When strontium tellurite [P2$_1$/c] is calculated with hybrid DFT (HSE06), the largest eigenvalue of the κ$_l$ tensor at 300 K (HSE06 + BTE) is 1.82 W/mK.

We ran hybrid DFT (HSE06) on MgAl$_2$SiN$_4$ [I$\bar{4}$2m] (temperature: 300) and found that its largest eigenvalue of the κ$_l$ tensor at 300 K (HSE06 + BTE) is 124.16 W/mK, its average lattice thermal conductivity without isotope scattering at 300 K from the Boltzmann transport equation using HSE06 is 129.34 W/mK, its four-phonon scattering fraction for heat-carrying phonons at 300 K (BTE, HSE06) is 1.8 %, its Λ at κ$_{cum}$/κ$_L$ = 0.5 (HSE06 phonon BTE, 300 K) is 169.5 nm, its a-axis lattice thermal conductivity at 300 K (BTE, HSE06) is 124.16 W/mK and its lattice thermal conductivity along the b axis at 300 K from the Boltzmann transport equation with HSE06 is 124.16 W/mK.

We ran hybrid DFT (HSE06) on Y$_3$GaO$_6$ [Cmc2$_1$] and found that its largest eigenvalue of the κ$_l$ tensor at 300 K (HSE06 + BTE) is 6.22 W/mK.

When rutile iron(II) fluoride (temperature: 300) is calculated with hybrid DFT (HSE06) (remark: without scattering by spins), the largest eigenvalue of the κ$_l$ tensor at 300 K (HSE06 + BTE) is 10.61 W/mK, the average lattice thermal conductivity without isotope scattering at 300 K from the Boltzmann transport equation using HSE06 is 8.78 W/mK, the a-axis lattice thermal conductivity at 300 K (BTE, HSE06) is 7.84 W/mK, the lattice thermal conductivity along the b axis at 300 K from the Boltzmann transport equation with HSE06 is 7.84 W/mK and the component of the lattice thermal conductivity tensor along c at 300 K (DFT-HSE06, BTE) is 10.61 W/mK.

When MgInAlS$_4$ [P4$_1$22] (temperature: 300) is calculated with hybrid DFT (HSE06), the largest eigenvalue of the κ$_l$ tensor at 300 K (HSE06 + BTE) is 5.50 W/mK, the average lattice thermal conductivity without isotope scattering at 300 K from the Boltzmann transport equation using HSE06 is 5.41 W/mK, the four-phonon scattering fraction for heat-carrying phonons at 300 K (BTE, HSE06) is 6.2 %, the Λ at κ$_{cum}$/κ$_L$ = 0.5 (HSE06 phonon BTE, 300 K) is 224.2 nm, the a-axis lattice thermal conductivity at 300 K (BTE, HSE06) is 5.34 W/mK and the lattice thermal conductivity along the b axis at 300 K from the Boltzmann transport equation with HSE06 is 5.34 W/mK.

When Bi2MgTiO6 [R3] (temperature: 300) is calculated with hybrid DFT (HSE06), the largest eigenvalue of the κ$_l$ tensor at 300 K (HSE06 + BTE) is 2.38 W/mK, the average lattice thermal conductivity without isotope scattering at 300 K from the Boltzmann transport equation using HSE06 is 2.33 W/mK, the four-phonon scattering fraction for heat-carrying phonons at 300 K (BTE, HSE06) is 20.3 %, the Λ at κ$_{cum}$/κ$_L$ = 0.5 (HSE06 phonon BTE, 300 K) is 25.9 nm, the a-axis lattice thermal conductivity at 300 K (BTE, HSE06) is 2.38 W/mK and the lattice thermal conductivity along the b axis at 300 K from the Boltzmann transport equation with HSE06 is 2.38 W/mK.

We ran hybrid DFT (HSE06) on In$_2$MoO$_6$ [P4$_2$/mnm] (temperature: 300) and found that its largest eigenvalue of the κ$_l$ tensor at 300 K (HSE06 + BTE) is 6.00 W/mK, its average lattice thermal conductivity without isotope scattering at 300 K from the Boltzmann transport equation using HSE06 is 5.89 W/mK, its four-phonon scattering fraction for heat-carrying phonons at 300 K (BTE, HSE06) is 9.7 %, its Λ at κ$_{cum}$/κ$_L$ = 0.5 (HSE06 phonon BTE, 300 K) is 14.3 nm, its a-axis lattice thermal conductivity at 300 K (BTE, HSE06) is 6.00 W/mK and its lattice thermal conductivity along the b axis at 300 K from the Boltzmann transport equation with HSE06 is 6.00 W/mK.

We ran hybrid DFT (HSE06) on Lu$_2$UO$_6$ [Immm] (temperature: 300) and found that its largest eigenvalue of the κ$_l$ tensor at 300 K (HSE06 + BTE) is 6.97 W/mK, its average lattice thermal conductivity without isotope scattering at 300 K from the Boltzmann transport equation using HSE06 is 6.57 W/mK, its four-phonon scattering fraction for heat-carrying phonons at 300 K (BTE, HSE06) is 6.6 %, its Λ at κ$_{cum}$/κ$_L$ = 0.5 (HSE06 phonon BTE, 300 K) is 15.5 nm, its a-axis lattice thermal conductivity at 300 K (BTE, HSE06) is 6.23 W/mK and its lattice thermal conductivity along the b axis at 300 K from the Boltzmann transport equation with HSE06 is 6.97 W/mK.

We ran hybrid DFT (HSE06) on ordered Mg$_{0.75}$Zn$_{0.25}$Te [P$\bar{4}$3m] (temperature: 300) and found that its largest eigenvalue of the κ$_l$ tensor at 300 K (HSE06 + BTE) is 11.29 W/mK, its average lattice thermal conductivity without isotope scattering at 300 K from the Boltzmann transport equation using HSE06 is 11.73 W/mK, its four-phonon scattering fraction for heat-carrying phonons at 300 K (BTE, HSE06) is 17.0 %, its Λ at κ$_{cum}$/κ$_L$ = 0.5 (HSE06 phonon BTE, 300 K) is 196.1 nm, its a-axis lattice thermal conductivity at 300 K (BTE, HSE06) is 11.29 W/mK and its lattice thermal conductivity along the b axis at 300 K from the Boltzmann transport equation with HSE06 is 11.29 W/mK.

We ran hybrid DFT (HSE06) on barium antimonate [P$\bar{3}$1m] (temperature: 300) and found that its largest eigenvalue of the κ$_l$ tensor at 300 K (HSE06 + BTE) is 10.87 W/mK, its average lattice thermal conductivity without isotope scattering at 300 K from the Boltzmann transport equation using HSE06 is 8.60 W/mK, its four-phonon scattering fraction for heat-carrying phonons at 300 K (BTE, HSE06) is 8.2 %, its Λ at κ$_{cum}$/κ$_L$ = 0.5 (HSE06 phonon BTE, 300 K) is 25.5 nm, its a-axis lattice thermal conductivity at 300 K (BTE, HSE06) is 10.87 W/mK and its lattice thermal conductivity along the b axis at 300 K from the Boltzmann transport equation with HSE06 is 10.87 W/mK.

When tin sesquioxide [P2$_1$/c] (temperature: 300) is calculated with HSE06+D3, the largest eigenvalue of the κ$_l$ tensor at 300 K (HSE06 + BTE) is 13.67 W/mK, the average lattice thermal conductivity without isotope scattering at 300 K from the Boltzmann transport equation using HSE06 is 9.66 W/mK, the four-phonon scattering fraction for heat-carrying phonons at 300 K (BTE, HSE06) is 3.8 %, the Λ at κ$_{cum}$/κ$_L$ = 0.5 (HSE06 phonon BTE, 300 K) is 86.6 nm, the a-axis lattice thermal conductivity at 300 K (BTE, HSE06) is 4.49 W/mK and the lattice thermal conductivity along the b axis at 300 K from the Boltzmann transport equation with HSE06 is 10.43 W/mK.

We ran hybrid DFT (HSE06) on Tl$_2$Hg$_5$Te$_8$ [I$\bar{4}$m2] (temperature: 300) (remark: k-mesh untested) and found that its largest eigenvalue of the κ$_l$ tensor at 300 K (HSE06 + BTE) is 0.70 W/mK, its average lattice thermal conductivity without isotope scattering at 300 K from the Boltzmann transport equation using HSE06 is 0.69 W/mK, its a-axis lattice thermal conductivity at 300 K (BTE, HSE06) is 0.70 W/mK, its lattice thermal conductivity along the b axis at 300 K from the Boltzmann transport equation with HSE06 is 0.70 W/mK and its component of the lattice thermal conductivity tensor along c at 300 K (DFT-HSE06, BTE) is 0.67 W/mK.